Computed values

α-aluminum(III) oxide, fluorine at an interstitial site, in the lowest-energy configuration along its migration path
functional: DFT-r2SCAN
remark: not checked against measurements
lowest principal value of the elastic dipole (positive if it expands the crystal) (charge -1, Fermi level at the valence band top): 1.0 eV
middle principal value of the elastic dipole (positive if it expands the crystal) (charge -1, Fermi level at the valence band top): 20.5 eV
highest principal value of the elastic dipole (positive if it expands the crystal) (charge -1, Fermi level at the valence band top): 20.5 eV

bare monoclinic HfO2(-111), ordered monolayer of the thiol C4H10S (R-SH → RS* + H*, R = butyl, H* on a surface anion)
functional: rev-vdW-DF2
remark: this kind of calculation missed its lab check; at one density or more, protons moved, so the layer isn't quite the equation's product
packing density with the lowest energy per molecule (out of 2.29 and 4.58): 2.29 molecules/nm²

5-coordinate surface site on α-AlF3(01-12), reaction Al* + 3 F* + 2 CH4(g) → Al vacancy + AlF(CH3)2(g) + 2 HF(g) at a top Al atom (originally bonded to 5 F), A = 1.92 nm² per surface cell
functional: HSE06-D3(BJ)//r2SCAN+rVV10
remark: r2SCAN+rVV10 missed its lab check on which materials etch
overall reaction energy per atom removed: 8.77 eV

CH3CH(CH3)NC(CH3)NC(CH2)CH2 on Cu(111)
functional: r2SCAN+rVV10//rev-vdW-DF2
remark: the same calculation in rev-vdW-DF2 missed its lab check
formation energy (against CH4(g), NH3(g) and H2(g)): 7.94 eV

Mo vacancy near the interface of h-BN on monolayer MoS2, depth 3.1 Å in the MoS2 monolayer from interface 2, 6 S neighbours
functional: HSE06+D3(BJ)
remark: one site in one model; the carrier is trapped on other atoms nearby; a broken-symmetry spin state; this method missed its lab check
isotropic Mo-95 hyperfine coupling of the atom with the most spin (charge state -1): 51.2 MHz

germanium-substituted tetragonal ZrO2 (P42/nmc) with a cation doping level of 12.5% and sequential dopant filling of adjacent cation layers parallel to (100) of the ferroelectric phase, Zr28Ge4O64 cell at its equilibrium lattice parameters
functional: DFT-HSE06
remark: not checked against measurements; the tetragonal cell is distorted, and is tetragonal only on average
shortest edge of the pseudocubic cell: 5.068 Å
middle edge of the pseudocubic cell: 5.075 Å
longest edge of the pseudocubic cell: 5.176 Å

second transition state of H3PO4-aided water attack on the SiGe model cluster SiH2(GeH3)-GeH3 in aqueous solution (Si–Ge cleavage pathway), 3 further explicit waters, etchant at 1 mol/L, direct path with no adduct; at this point: 3 H transfers
functional: B3LYP-D4/C-PCM
Si-Ge distance (bond to the leaving group): 3.532 Å
magnitude of the imaginary frequency: 521 cm-1

an adlayer of SiH3 on W(110), 1.14 nm² cell
functional: r2SCAN+rVV10//rev-vdW-DF2
mean formation energy per adsorbate (0.9 per nm², against SiH4(g) and H2(g)): -2.69 eV
mean formation energy per adsorbate (3.5 per nm², against SiH4(g) and H2(g)): -2.88 eV
mean formation energy per adsorbate (4.4 per nm², against SiH4(g) and H2(g)): -2.79 eV